Computed values

1. rhombohedral As2Te2Se [R-3m], temperature: 900, bands: hse06, carriers: holes, doping: 19: strained cells' levels (r2SCAN, without spin-orbit coupling) valence-band deformation potential 2.8 eV
2. orthorhombic SnAg2Cl6 [Pnnm], temperature: 900, bands: hse06, carriers: holes, doping: 19: strained cells' levels (r2SCAN, without spin-orbit coupling) valence-band deformation potential 3.2 eV
3. Al2TeS2 [I41md]: strained cells' levels (r2SCAN, without spin-orbit coupling) valence-band deformation potential 0.9 eV
4. tetragonal TaRhO4 [I4_1md]: strained cells' levels (r2SCAN, without spin-orbit coupling) valence-band deformation potential 2.9 eV
5. cubic antiperovskite Mg3SbN: strained cells' levels (r2SCAN, without spin-orbit coupling) valence-band deformation potential 1.8 eV
6. rhombohedral SnP2S6 [R3]: strained cells' levels (r2SCAN, without spin-orbit coupling) valence-band deformation potential 1.1 eV
7. orthorhombic Ga4SrSe7 [Pmn2_1]: strained cells' levels (r2SCAN, without spin-orbit coupling) valence-band deformation potential 2.4 eV
8. orthorhombic ThSe2 [Pnma]: strained cells' levels (r2SCAN, without spin-orbit coupling) valence-band deformation potential 1.7 eV
9. tetragonal SnHgK2Se4 [I-42m]: strained cells' levels (r2SCAN, without spin-orbit coupling) valence-band deformation potential 0.7 eV
10. Mg2Cd3TeS4 [I-4m2]: strained cells' levels (r2SCAN, without spin-orbit coupling) valence-band deformation potential 3.4 eV
11. NaPH2 [C2/c]: strained cells' levels (r2SCAN, without spin-orbit coupling) valence-band deformation potential 0.7 eV
12. tetragonal PbK [I4_1/acd]: strained cells' levels (r2SCAN, without spin-orbit coupling) valence-band deformation potential 0.4 eV